First-principles data

Formula & Space group & System & Method & Average outward breathing displacement of the defect's nearest neighbours [Å] & Largest atomic shift in the host crystal [Å] \\
\hline
ordered Cd$_{0.25}$Zn$_{0.75}$S$_{0.75}$Se$_{0.25}$ & P3m1 & neutral point defect Cd$_{\mathrm{Zn}}$ (next to 1 S and 3 Se), 32-atom host supercell & DFT-r2SCAN & 0.140 & 0.179 \\
Sr$_{2}$Mg$_{3}$GaSn$_{4}$ intermetallic & P$\bar{4}$m2 & neutral point defect Sr$_{\mathrm{Mg}}$ (5-fold site), 30-atom host supercell & DFT-r2SCAN & 0.318 & 0.425 \\
Hf8C3N3S2 & P-3m1 & neutral C vacancy (site 2 of 2), 48-atom cell & DFT-r2SCAN & 0.082 & 0.098 \\
cesium thallium zinc antimonide (CsTlZn$_{2}$Sb$_{2}$) & P$\bar{3}$m1 & neutral point defect Vac$_{\mathrm{Zn}}$, 24-atom host supercell & DFT-r2SCAN & -0.049 & 0.167 \\